First-principles data

compound	space group	system	method	remark	substitutional energy [eV]
orthorhombic Zr2CuP	Amm2	Mn_{Cu} center, 1 in 7	PBEsol	doubtful: it relaxed to a cell whose proportions differ from the given one's by over 8%	0.23
Ga4Al4As7Sb	Cm	Si substituting for Al (site 4 of 4), 1 in 8	HSE06	doubtful	2.13
tetragonal Ag2TlAlS4	I-4	In_{Al} center, 1 in 4	r2SCAN	-	1.41
orthorhombic CaCuSn	Pnma	Pb_{Sn} center, 1 in 8	HSE06	-	0.32
tetragonal BaIrNiSi2	I-4m2	Mn_{Ir} center, 1 in 5	HSE06	doubtful: it includes the strain energy of another functional's geometry	2.98
rhombohedral VZn3Ga3	R-3m	Ni_{Zn} center, 1 in 12	OFR2	doubtful: it includes the strain energy of another functional's geometry	-0.30
rhombohedral TiMo2Si2C5	R3m	vanadium-for-titanium substitution, 1 in 4	HSE06	-	0.16
hexagonal KSrSb	P63/mmc	Ca_{K} center, 1 in 16	PBEsol	doubtful	0.36
RhAl3	P42/mnm	Fe substituting for Rh, 1 in 8	AM05	doubtful: it includes the strain energy of another functional's geometry	0.96
rhombohedral RaB2SnO6	R-3	N_{O} center, 1 in 18	HSE06	-	4.88
As2Se3	-	S_{Se} center (3-fold site) in a sheet, 1 in 27	PBEsol+D3	doubtful: it includes the strain energy of another functional's geometry	-0.06
rhombohedral In6Se3S5	R3m	Al_{In} center (next to 4 S), 1 in 12	PET-OMat-S (machine-learned potential)	-	-0.69
CuBS2	I-42d	Se substituting for S, 1 in 16	r2SCAN	-	0.67
NiIn6	P4/mmm	Pb substituting for In (site 3 of 3), 1 in 24	BEEF-vdW	doubtful: it includes the strain energy of another functional's geometry	0.19
Pt3S2Se4	-	Cl_{Se} center (site 1 of 2) in a sheet, 1 in 12	PET-OMat-S (machine-learned potential)	-	0.12
Sc4PtPd2Zn	R-3m	Ta substituting for Sc (14-fold site), 1 in 16	GAM	doubtful: it includes the strain energy of another functional's geometry	2.07
K3ScCl6	R-3	Pb substituting for Sc, 1 in 4	r2SCAN	-	6.16
cubic TaNb6In	Pm-3	Ge_{In} center, 1 in 4	PBEsol	-	-1.28
monoclinic In3Ga3PSb5	Cm	Cd_{In} center (next to 1 P and 3 Sb), 1 in 9	optB88-vdW	doubtful: it includes the strain energy of another functional's geometry	0.37
cubic WCr4Al	F-43m	Mn_{Cr} center, 1 in 16	rMS-RPBEl	doubtful: it includes the strain energy of another functional's geometry	-0.08
wolframite-type ScNbO4	-	Zn_{Sc} center, 1 in 8	PBEsol	doubtful	7.74
triclinic AuCuSn2	P-1	Pt_{Au} center (site 1 of 2), 1 in 6	PET-OMAD-S (machine-learned potential)	-	-0.84
monoclinic Y2O3	C2/m	Si_{O} center (site 3 of 5), 1 in 27	PBEsol	-	10.14
L12 TiPt3	-	Ru_{Ti} center, 1 in 8	r2SCAN	doubtful	3.76